Computed values

| crystal | system | theory | remark | result |
|---|---|---|---|---|
| Si(100)-(2×1):Br with one Br per dimer Si atom | one impact of a neutral 25 eV H atom, incident along the normal, aimed at a point 0.1 Å from the highest Si atom, on a line that passes 0.77 Å from Br 2.1 Å above the top and 0.10 Å from Si at the top, slab at 0 K, at the moment of the greatest force on the projectile | r2SCAN molecular dynamics | one trajectory, not a mean | F_net on the projectile 75.9 eV/Å; projectile–nearest Si distance 0.76 angstrom; depth of the projectile relative to the highest host atom (positive below, negative above) -0.51 angstrom; projectile kinetic energy 7.43 eV |
| bare W(110) | one impact of a neutral 50 eV Ar atom, incident along the normal, on a line that passes 0.87 Å from W at the top and 0.84 Å from W 2.1 Å below the top, slab at 0 K, at the moment of the greatest force on the projectile | r2SCAN molecular dynamics | one trajectory, not a mean | F_net on the projectile 101.5 eV/Å; projectile–nearest W distance 1.44 angstrom; depth of the projectile relative to the highest host atom (positive below, negative above) -0.98 angstrom; projectile kinetic energy 17.08 eV |
| bare (111) face of Pt | one impact of a neutral 4 eV Xe atom, snapshot at maximum force on the projectile, 45° off normal, 0 K slab, initial line of flight 1.71 and 0.47 Å from two outermost-layer Pt atoms | r2SCAN molecular dynamics | one trajectory, not a mean | F_net on the projectile 5.9 eV/Å; projectile–nearest Pt distance 2.33 angstrom; depth of the projectile relative to the highest host atom (positive below, negative above) -2.12 angstrom; projectile kinetic energy 2.31 eV |